Q: What does optB88-vdW give for Cu8In3Sn (space group R3m) (remark: doubtful: it includes the strain energy of another functional's geometry)?
A: The enthalpy of formation is 0.04 eV per atom.

Q: What does DFT-PBEsol give for SrCrFeP2 (space group I-4m2)?
A: The enthalpy of formation is -0.79 eV per atom.

Q: What does DFT-PBEsol give for Cs2TaBr6 (space group Fm-3m)?
A: The enthalpy of formation is -1.50 eV per atom.

Q: What does SOGGA give for GeSn4S7Se3 (space group P3m1) (remark: doubtful: it includes the strain energy of another functional's geometry)?
A: The enthalpy of formation is -0.37 eV per atom.

Q: What does DFT-HSE06 give for ZnLuAlTe4 (space group I-4)?
A: The enthalpy of formation is -0.80 eV per atom.

Q: What does DFT-r2SCAN give for Ti8Pt (space group I4/mmm)?
A: The enthalpy of formation is -0.20 eV per atom.

Task: estimate the PBEsol+D3(BJ) result for MgLi2PbS4 (space group I-42m).
Answer: enthalpy of formation -1.02 eV per atom

Q: What does RPA@r2SCAN give for Si3NbC2N2 (space group R3m)?
A: The enthalpy of formation is -0.08 eV per atom.

Task: estimate the DFT-PBEsol result for YRh2GaSi (space group P4/nmm).
Answer: enthalpy of formation -1.01 eV per atom

Q: What does vdW-DF2 give for Sr3VN3 (space group Cmcm)?
A: The enthalpy of formation is -1.13 eV per atom.

Task: estimate the r2SCAN+SOC result for Pd2AlPb (space group P2_1/c) (remark: doubtful: it includes the strain energy of another functional's geometry).
Answer: enthalpy of formation -0.50 eV per atom

Task: estimate the vdW-DF2 result for PbSnTe2 (space group Amm2) (remark: doubtful: it includes the strain energy of another functional's geometry).
Answer: enthalpy of formation -0.24 eV per atom

Q: What does DFT-HSE06 give for RuCu5Al (space group R3m)?
A: The enthalpy of formation is 0.09 eV per atom.

Task: estimate the DFT-PBEsol result for UNi2B2C (space group I4/mmm).
Answer: enthalpy of formation -0.40 eV per atom

Task: estimate the DFT-HSE06 result for Ba2Cu2AsSbF2 (space group P4mm) (remark: doubtful: it includes the strain energy of another functional's geometry).
Answer: enthalpy of formation -1.84 eV per atom

Q: What does DFT-HSE06 give for Li2MgCdBi2 (space group P-4m2)?
A: The enthalpy of formation is -0.44 eV per atom.

Task: estimate the DFT-PBEsol result for RbKP6 (space group P4/mcc).
Answer: enthalpy of formation 0.16 eV per atom

Task: estimate the vdW-DF result for HfZrVSe6 (space group R3) (remark: doubtful: it includes the strain energy of another functional's geometry).
Answer: enthalpy of formation -1.11 eV per atom

Task: estimate the SevenNet-l3i5 (machine-learned potential) result for P4Te3 (space group R-3m) (remark: doubtful: it relaxed to a cell whose proportions differ from the given one's by over 8%).
Answer: enthalpy of formation 0.21 eV per atom

Task: estimate the PET-OMat-S (machine-learned potential) result for MoVGaC (space group P-3m1).
Answer: enthalpy of formation -0.34 eV per atom

Q: What does DFT-PBEsol give for Ca2CdO3 (space group C2/m)?
A: The enthalpy of formation is -2.41 eV per atom.

Q: What does DFT-r2SCAN give for BeCu2PbS4 (space group I-42m)?
A: The enthalpy of formation is -0.53 eV per atom.

Task: estimate the MS0 result for Mo3VSe8 (space group Imm2) (remark: doubtful: it includes the strain energy of another functional's geometry).
Answer: enthalpy of formation -0.63 eV per atom

Task: estimate the r2SCAN+D3(BJ) result for MgZnIn4Se8 (space group R3m) (remark: doubtful: it includes the strain energy of another functional's geometry).
Answer: enthalpy of formation -0.78 eV per atom